When a (0001) slab of Pt-Ni-Cu compound Pt₂NiCu₉ in #164 (18.8 Å thin film) is calculated with EV93, the work function is 4.3 eV.